Compound, Space group, Case, Theory, Result
Pt4SnSb3, "Pmm2, no. 25", tin-119 Mössbauer spectra, r²SCAN, isomer shift at Sn nuclei (CaSnO3 or SnO2 standard) 1.79 mm/s; quadrupole splitting (QS) at the Sn site -0.56 mm/s; tin electric field gradient (V_zz) 6.73 ×10²¹ V/m²; η_Q(Sn) 0.07
Zr3TiIn2, "Cmmm, no. 65", -, r²SCAN, "Zr 4d orbital occupancy per atom 3.1; zirconium 4d band centre (filled states only, Fermi level at zero) -1.39 eV; Ti 3d orbital occupancy per atom 2.8; titanium 3d band centre (filled states only, Fermi level at zero) -1.08 eV; In 5s orbital occupancy per atom 1.1; indium 5s band centre (filled states only, Fermi level at zero) -6.00 eV"
SrIr2Ga9, "P6/mmm, no. 191", -, r²SCAN, N(E_F) with SOC 0.14 per eV per atom
YVO3, "Imma, no. 74", -, r²SCAN+U, rate of change of the band gap with pressure 4.0 meV/GPa; calculated volumetric deformation potential of the energy gap -0.73 eV; calculated a_V (lowest direct gap) -0.13 eV; logarithmic volume derivative of the magnetic moment 0.25; bulk modulus 181 GPa
trichlorosulfonium hexachloroantimonate, "C2/m, no. 12", -, r²SCAN+rVV10, calculated lowest direct bandgap 2.06 eV; calculated E_g^SOC 2.06 eV
SrCaCuSb2, Cmc21, -, r²SCAN+rVV10, N(E_F) 0.53 per eV per atom
tristrontium tetraphosphate, "P-1, no. 2", -, r²SCAN, hole effective mass at 27 degrees from the direction perpendicular to the ab plane 2.8 mₑ; hole effective mass m_h* at 26° from [100] 40 mₑ
NaLi2Sc3S6, "C2/m, no. 12", -, r²SCAN, Sc 3d orbital occupancy per atom 1.6; S 3p orbital occupancy per atom 5.0; DOS-weighted average of E − E_VBM over occupied S 3p states -2.05 eV
Co2PdPt4Cu, "P4mm, no. 99", -, r²SCAN, site-projected magnetic moment of Pd 0.17 μ_B; site-projected magnetic moment of Cu 0.05 μ_B
Zr5MnRu4, "P4/mmm, no. 123", -, r²SCAN, N(E_F) 0.51 per eV per atom
PuZrF7, "P2_1, no. 4", -, r²SCAN shifted to the HSE06 gap, static index of refraction (electronic only) 1.50; high-frequency dielectric constant ε_∞ 2.24; index of refraction at 589 nm 1.51; static electronic birefringence 0.010; Δn at 589 nm 0.011; Abbe coefficient 56
YScOsO6, P-31c, -, r²SCAN, site-projected magnetic moment of Os 0.93 μ_B; site-projected magnetic moment of O 0.07 μ_B
K2NaInCl4, P2/m, -, r²SCAN+rVV10, m_e* along b 0.59 mₑ; electron effective mass at 6° from the c axis 0.63 mₑ; m_n* at 6° to the bc-plane normal 1.4 mₑ
KNaFe2Br8, "P-3, no. 147", -, r²SCAN+U+rVV10, hole effective mass in the ab plane 5.2 mₑ; hole effective mass along the c axis 9.6 mₑ
Mn2RuGe, "F-43m, no. 216", -, r²SCAN, unscreened plasma frequency 2.73 eV; root mean square (RMS) electron velocity on the Fermi surface 2.38 ×10⁵ m/s; ρ_0λ product 17.5 ×10⁻¹⁶ Ω m²
HfCoBN, P4/nmm, -, r²SCAN, calculated electronic band gap 0.00 eV